Calculated properties

At the binary-encounter-Bethe (BEB) theory on G0W0 levels//ωB97X-D3(BJ) level, gaseous Hf(NEt2) (name: (diethylamido)hafnium) (remark: not checked against measurements) shows a total electron-impact ionization cross section at 50 eV of 21.3 Å², a total electron-impact ionization cross section at 70 eV of 21.6 Å², a total electron-impact ionization cross section at 100 eV of 20.4 Å², a total electron-impact ionization cross section at 200 eV of 15.6 Å², a total electron-impact ionization cross section at 500 eV of 8.94 Å² and a total electron-impact ionization cross section at 1000 eV of 5.37 Å².
At the r2SCAN + transition-state theory level, chlorine substituting for oxygen in amorphous indium gallium zinc oxide (In:Ga:Zn = 1:4:1) (mean over sites) (remark: a learned potential made the glass; not checked against measurements; a lower hop is often missed; one hop doesn't show how mobile it is) shows a log10 of the lowest-barrier hop's rate per second (charge +1, Cl moves to another place, at 100 °C) of -10.7, a log10 of the lowest-barrier hop's rate per second (charge +1, Cl moves to another place, at 250 °C) of -3.9 and a log10 of the lowest-barrier hop's rate per second (charge +1, Cl moves to another place, at 400 °C) of -0.1.
At the DD-RSH-CAM level, a Ce dopant on a Mo site (CeMo) in rhombohedral MoS₂ (remark: a further charge may be stable; not checked against measurements) shows a lowest stable charge of -2 e.
According to r2SCAN ΔSCF on r2SCAN+rVV10 geometries, a Cl atom (in BCl2; bonded to B, and to Zr of the surface; one of 2 alike) of the adsorbed product of the step O-H* + BCl3 → O-BCl2* + HCl on OH-terminated m-ZrO₂(-111) (4.5 bridging OH nm⁻²) (coverage 0.75 per nm²) (remark: its lab check passed, but had no case like this; the product may have lower forms) has a core-level Cl 2p3/2 binding energy (from the vacuum level of the adsorbate-free surface, calibrated to one measured line) of 203.64 eV.
According to RPBE//rev-vdW-DF2, the loss of one H atom from adsorbed CH₃CH₂I to the Rh(111) surface, leaving CH₂CH₂I* and H*, at a PF₃ precoverage of 3.0 per nm² (1.01 nm² cell) (remark: any barrier to entering the layer is left out; further bonds break past the saddle) has an energy of the transition state relative to the gas-phase reactant of 1.21 eV.
At the RPBE on r2SCAN geometries level, vacancy-assisted Sb migration in IrO₂ in P4₂/mnm, #136 (on Ir's site, paired with a vacancy of Ir) (remark: not checked against measurements; a structure wasn't relaxed in its final electronic state; activation energies built on it missed their lab check) shows a migration barrier (in all three dimensions) of 4.26 eV and a top of the highest hop in which the guest moves (above the lowest guest-vacancy pair) of 3.16 eV.
At the RPBE on rescaled PBEsol geometries level, the {100}-microfaceted close-packed step (A step) on the (111) surface of Ni in Fm-3m, #225 (unreconstructed, one layer high, from the vicinal (557) surface with terraces 12.0 Å wide) (remark: such dipoles came out smaller than the few measured ones) shows a step dipole moment per period (positive if it lowers the work function) of 0.123 D.
According to r2SCAN ΔSCF, a pair made of a Be dopant on a Ga site and a N dopant on an As site (BeGa–NAs) in zinc blende GaAs (charge -1, atom: Be with 1 N at 1.77 Å and 3 As at 2.43 to 2.44 Å, part of the defect) (remark: such values missed their lab check, which had only other elements; one k-point can split like atoms by about 0.3 eV; functionals differ on Be's initial-state shifts) has an initial-state part of the Be 1s shift (relative to Be on Ga's site at charge -1) of 0.43 eV and a final-state (screening) part of the Be 1s shift (relative to Be on Ga's site at charge -1) of 0.41 eV.
At the transition-state theory on r2SCAN+rVV10 level, the reaction Si-C + CH3OH → Si-OCH3 + H-C of one molecule with one Si-C bond in amorphous SiBCN network in which 8% of the atoms are hydrogen (simulation cell Si₂₈B₂₄N₅₄C₈H₁₀) (at one 1.93 Å bond picked for a low transition state, with the attacked Si bonded to 3 N and 1 C, and the leaving C to 2 B and 2 Si at angles of 95°, 112° and 129° to the bond) (remark: not checked against measurements; the glass is a bond-switching model; no tunnelling or back reaction) shows a log10 of the prefactor in s⁻¹ (including the zero-point term, 25 °C) of 13.6, a log10 of the prefactor in s⁻¹ (including the zero-point term, 400 °C) of 13.5 and a log10 of the prefactor in s⁻¹ (including the zero-point term, 900 °C) of 13.5.
According to r2SCAN molecular dynamics, a recoiling Si atom in SiC in P63mc (4H polytype, on one of the polytype's inequivalent sites, bonded to 4 C, 192-atom cell at 0 K, kicked about 3° off [000-1], 68° from pointing at a bonded neighbour, on a line that passes 0.2 Å from the C atom 3.1 Å ahead) (remark: not checked against measurements; the damage lies in a narrow window, as a stronger kick left none) has a threshold displacement energy (for any lasting damage) of 41.0 eV and a threshold displacement energy (for a Frenkel pair, not necessarily of the struck atom) of 84.8 eV.
At the DD-PBE0 on HSE06 geometries level, La on Hf's site next to interstitial H in HfZrO4 in Pc (polar orthorhombic phase, Hf and Zr in alternate (001) planes, charge +1, spin 1/2, about C1 symmetry, nucleus: La with 8 O at 2.30 to 2.94 Å and 1 H at 2.92 Å, part of the defect, 2.31 Å from the atom with the most spin) (remark: a lower, rearranged state exists; the isotropic part lacks core polarization) shows an isotropic ¹³⁹La hyperfine coupling a of 122 MHz and an axial ¹³⁹La hyperfine coupling b (A∥ = a + 2b) of 48.8 MHz.
At the HSE level, a pair made of a Ca dopant on a Ga site and a P dopant on a N site (CaGa–PN) in wurtzite GaN (net spin 1 μB at charge +2 and 0 μB at charge +1, in a metastable form at charge +2) (remark: it has rearranged away from the named sites; one charge is never the lowest (negative U); such energies were too low in their lab check) shows a vertical emission energy if radiative (electron capture at charge +2) of 2.38 eV and a vertical photoionization energy (hole release from charge +2) of 0.83 eV.
At the LAK on r2SCAN geometries level, an O atom (bonded to 2 Ga and 1 Zn; to 3 Ga and 1 Zn without the defect; 3.03 Å from the defect) at an O vacancy holding one H (charge +1; as H on metal; the missing O was bonded to 2 Ga and 1 Zn; nearest metals Ga at 1.6 Å, Zn at 2.6 Å, Ga at 2.7 Å, Ga at 2.9 Å and Ga at 3.1 Å) in amorphous phase of In-Ga-Zn-O with 1:2:1 cation stoichiometry (remark: such values missed their lab check; a learned potential made the glass) shows a quadrupole coupling C_Q of ¹⁷O of 4.83 MHz.
At the r2SCAN with HSE06 band edges level, a Pt dopant on a Sr site (PtSr) in tausonite (TiSrO₃) (remark: not converged with the cell's size; spin-orbit coupling matters here, and is left out; less sure for a partly filled d or f shell; a charge may not be stable; an unsure finite-size correction; the carriers may be the host's own; the host's gap is unsure) shows a transition level above valence band (+6/+5) of 0.28 eV and a transition level below conduction band (+6/+5) of 3.05 eV.
According to HSE06 on r2SCAN geometries, α-Ga₂O₃ (R-3c) with Zr/(Zr+Ga) = 3.12% (1.3×10²¹ cm⁻³) (periodic array of neutral dopants, at the undoped r2SCAN lattice, no spin-orbit coupling) (remark: not checked against measurements) has a dopant scattering potential for electrons (rms matrix element times cell volume, between states 0.70 Å⁻¹ apart and 1.31 eV from the band edge) of 41 eV Å³.
According to r²SCAN, an H atom (of a hydroxyl; nearest O at 1.020 and 1.59 Å; its O has In at 2.26 Å (which has 5 O), In at 2.26 Å (6 O), In at 2.30 Å (5 O)) at interstitial H (charge +1; as a hydroxyl; nearest metals In at 2.6 Å, In at 2.6 Å, In at 2.6 Å, In at 2.8 Å and Zn at 2.8 Å) in a-InZnO (In:Zn = 5:1) (remark: such values missed their lab check, which had only other elements; a learned potential made the glass; includes a lasting rearrangement of the glass) has a quadrupole coupling C_Q of ²H of 0.149 MHz and a field-gradient asymmetry η of 0.06.
According to r2SCAN molecular dynamics, the recoil ejection of SiI from the surface of I-modified H-Si(111) (originally one H on each top Si, 2.6 I/nm² in place of H) (kick along the outward normal to the group SiI as a whole, which has 3 Si-Si bonds to the surface and whose Si lies 2.48 Å below the highest atom, 1.15 nm² cell at 0 K, one trajectory after a recoil of 29.13 eV) has a gain in potential energy (at 65.32 fs) of 8.35 eV.
At the r²SCAN level, a Ga atom (neighbours O at 1.81, 1.88 and 2.00 Å; nearest metal Ga at 2.81 Å; 3.19 Å from the defect) with the most spin in its sphere at an O vacancy holding one H (charge 0; as H on metal; the missing O was bonded to 3 Ga; nearest metals Ga at 2.1 Å, Ga at 2.3 Å, Ga at 2.5 Å, Ga at 3.2 Å and In at 3.4 Å) in amorphous In-Ga oxide (In:Ga = 1:5) (remark: a learned potential made the glass; this form is never the stable one in HSE06) shows a net s spin on the atom (in its PAW sphere) of 0.136 electrons, a net p spin on the atom (in its PAW sphere) of 0.113 electrons and a net d spin on the atom (in its PAW sphere) of 0.004 electrons.
According to rev-vdW-DF2, the band of the bend of CH bonded to two C and Ru (mixed with the C-C stretch of CH bonded to two C and Ru; C-C stretch of CH bonded to two C; the 4th highest in wavenumber of 6 such; 2 modes per cell) at the reacting site before the step C5H5* + H* → CpH (earlier: CpH dissociates at a bond to H) on bare Ru(0001) surface (1.0 nm² cell) (remark: not checked against measurements) has an infrared intensity (per cell, field normal to the surface) of 0.0 km/mol.
According to TASK on r2SCAN geometries, Ge (Fd-3m) substitutionally doped with 1.4×10²¹ cm⁻³ Se (3.12 at.%) (periodic array of neutral dopants, at the undoped r2SCAN lattice, no spin-orbit coupling, conduction band edge taken at L) (remark: not checked against measurements; its carriers are neither clearly free nor bound) has a calculated mean energy of the impurity band in the gap (above the valence band edge) of 0.92 eV, a calculated bottom of the impurity band in the gap (above the valence band edge) of 0.16 eV, a calculated top of the impurity band in the gap (above the valence band edge) of 1.18 eV, a filling of the impurity band in the gap of 94 %, a share on Se of the impurity band in the gap of 12 % and a share on Se's neighbors of the impurity band in the gap of 42 %.
According to LAK ΔSCF on r2SCAN geometries, an O atom (neighbours Ga at 2.00 Å (which has 5 O), Zn at 2.01 Å (4 O), In at 2.06 Å (4 O), Zn at 2.06 Å (4 O); 1.72 Å from the defect) at an O vacancy (charge +2; the missing O was bonded to 2 In and 2 Zn; nearest metals Zn at 2.2 Å, In at 2.2 Å, Zn at 2.6 Å, In at 2.6 Å and Ga at 3.3 Å) in amorphous phase of In-Ga-Zn-O with 5:1:6 cation stoichiometry (remark: not checked against measurements; a learned potential made the glass; without the cell's charged background, about 0.2 eV higher per unit of positive charge) has a core-level O 1s binding-energy shift (relative to its element's mean in the defect-free film) of 1.26 eV.
At the r2SCAN molecular dynamics level, one impact of a neutral 50 eV Ar atom on initially bare TiN(100), after adding 8.4 Cl per nm² (incident along the normal, aimed at a point 0.1 Å from the highest atom, which is Cl, on a line that passes 0.10 Å from Cl 2.2 Å above the top and 0.10 Å from Ti at the top, slab at 0 K, depths below the host's highest atom, negative above it) (remark: one trajectory, not a mean) shows a gain in potential energy (at 0.8 fs) of -0.02 eV, a gain in potential energy (at 5 fs) of 0.07 eV, a gain in potential energy (at 9.2 fs) of 1.16 eV, a gain in potential energy (at 13.5 fs) of 7.86 eV, a gain in potential energy (at 18.7 fs) of 25.35 eV and a gain in potential energy (at 20 fs) of 25.01 eV.
At the r2SCAN ΔSCF on r2SCAN+rVV10 geometries level, a surface Hf atom (bonded to 6 O, and to Cl of the adsorbate; 3.1 Å below the adsorbate-free surface's top heavy atom) beside the adsorbed product of the step O-H* + O-HfCl3* → (O)2HfCl2* + HCl (earlier: HfCl4 binds at O-H and loses Cl as HCl) on amorphous HfO2 with 6.7 OH per nm² (coverage 0.84 per nm²) (remark: its lab check passed, but had no case like this; one small patch, and a learned potential made the glass; the product may have lower forms; less sure for a transition metal in a compound) shows a core-level Hf 4f7/2 binding-energy shift (relative to the substrate's own line) of 0.42 eV, an initial-state part of the Hf 4f7/2 shift (relative to the substrate's own line) of 0.37 eV and a final-state (screening) part of the Hf 4f7/2 shift (relative to the substrate's own line) of 0.05 eV.
According to ωB97M-V/SMD//B3LYP-D4, the first-formed intermediate of Si-Si bond scission in SiF₃-SiH(SiH₃)₂ (cluster model of silicon) by OH⁻ in aqueous solution (3 further explicit waters, etchant at 1 mol/L, associative path; at this point: adduct) has a Si-Si Wiberg bond order (bond to the leaving group) of 0.84, an intrinsic atomic orbital charge on the central Si of 1.69 e, an intrinsic atomic orbital charge on the leaving Si of -0.10 e and a Si-O Wiberg bond order (new bond) of 0.70.